Crystal; Space group; Functional; Result
RbIF2; R-3m; r²SCAN; "ab-plane effective electron mass 1.2 m0; me*[001] 0.60 m0"
GaCrO3; C2/c; r2SCAN+U; "me* at 9° from the (100) plane normal 2.6 m0; electron m* (∥ b) 2.7 m0; electron effective mass at 9° from the c axis 6.6 m0"
perovskite CaTcO₃; -; r²SCAN; "electron m* (∥ b) 0.57 m0; electron mass parallel to the a-axis 0.73 m0; me*[001] 0.78 m0"
GeClF₃; P2₁; r2SCAN+rVV10; "me* at 3° from the (100) plane normal 0.59 m0; electron m* (∥ b) 0.77 m0; electron effective mass at 3° from the c axis 0.91 m0"
CaPaCl₆; R3̄; r2SCAN+rVV10; "ab-plane effective electron mass 6.8 m0; me*[001] 6.2 m0"
CaWF6; R-3; r2SCAN+U; "ab-plane effective electron mass 25 m0; me*[001] 9.9 m0"
MgBeSi₂P₄; I4̄; r²SCAN; "ab-plane effective electron mass 0.32 m0; me*[001] 0.70 m0"
Zn2GeF8; C2/m; r²SCAN; "electron effective mass in a direction tilted 15 degrees from the a axis 0.45 m0; electron m* (∥ b) 0.48 m0; electron effective mass me* at 15° from the (001) normal 0.54 m0"
SbCl₃; Pnma; r2SCAN+rVV10; "electron m* (∥ b) 0.74 m0; electron mass parallel to the a-axis 1.6 m0; me*[001] 2.1 m0"
TlAg(BF4)2; R-3; r²SCAN; "ab-plane effective electron mass 0.82 m0; me*[001] 0.72 m0"
TbB3O6; Pbcn; r²SCAN; "me*[001] 0.81 m0; electron m* (∥ b) 1.3 m0; electron mass parallel to the a-axis 1.5 m0"
KZrVO₅; C2/c; r²SCAN; "electron mass 13° off the [101] direction 0.89 m0; electron m* (∥ b) 1.3 m0; electron mass 10° off the [101̄] direction 2.5 m0"
BaPu(BO₃)₂; R3̄; r²SCAN; ab-plane effective electron mass 2.6 m0
SrCaFe(PO4)2; P-1; r2SCAN+U; "electron mass 20° off the [11̄0] direction 22 m0; electron effective mass at 4° from the c axis 31 m0; me* at 23° from the (010) plane normal 39 m0"
Cs₂Li₂HfSe₄; C222; r2SCAN+rVV10; "electron mass parallel to the a-axis 0.72 m0; me*[001] 0.92 m0; electron m* (∥ b) 1.5 m0"
CoU2O6; P321; r2SCAN+U; "ab-plane effective electron mass 24 m0; me*[001] 18 m0"
CaPb2O2Cl2; C2/m; r2SCAN+rVV10; "electron effective mass in a direction tilted 6 degrees from the a axis 0.36 m0; electron m* (∥ b) 0.53 m0; electron effective mass me* at 6° from the (001) normal 0.99 m0"
chalcopyrite ZnSnAs₂; -; r2SCAN+rVV10; "ab-plane effective electron mass 0.034 m0; me*[001] 0.036 m0"
La₂MgMoO₆; P2₁/c; r2SCAN+U; "electron effective mass in a direction tilted 6 degrees from the a axis 21 m0; electron effective mass me* at 6° from the (001) normal 21 m0"
Am(OH)3; P63/m; r²SCAN; me*[001] 34 m0
AgCu2F8; P21/c; r²SCAN; electron effective mass me* at 13° from the (001) normal 5.1 m0
K2NaV3F12; R-3; r2SCAN+U; ab-plane effective electron mass 30 m0
Ce₂Ti₂SiO₉; C2/m; r2SCAN+U; "electron m* (∥ b) 0.88 m0; electron effective mass at 4° from the c axis 33 m0"
Na2BiScS4; P2/m; r²SCAN; "electron m* (∥ b) 0.48 m0; effective electron mass m*e (∥ [101]) 1.4 m0; electron mass 3° off the [101̄] direction 16 m0"
Sr₂VN₃; C2/c; r²SCAN; "electron mass parallel to the a-axis 0.40 m0; me*[001] 1.7 m0; electron m* (∥ b) 3.8 m0"
NaNbO₂; P6₃/mmc; r²SCAN; "ab-plane effective electron mass 1.8 m0; me*[001] 1.2 m0"
ordered TlCd₀.₅Zn₀.₅F₃; P4/mmm; r²SCAN; "ab-plane effective electron mass 0.72 m0; me*[001] 0.35 m0"
LiTl(BF₄)₂; R3̄; r²SCAN; "ab-plane effective electron mass 1.1 m0; me*[001] 1.0 m0"
RbMnCr2O8; P-1; r2SCAN+U; "electron effective mass in a direction tilted 9 degrees from the a axis 5.6 m0; me* at 18° from the (010) plane normal 16 m0; electron effective mass at 19° from the c axis 36 m0"
Ra₂InO₃Cl; P4/nmm; r²SCAN; "ab-plane effective electron mass 0.28 m0; me*[001] 0.52 m0"
Cu2InGaTe4; I-42m; r2SCAN+rVV10; "ab-plane effective electron mass 0.16 m0; me*[001] 0.20 m0"
Na2RuO3; C2/c; r²SCAN; "electron m* (∥ b) 15 m0; electron mass 5° off the [101̄] direction 18 m0"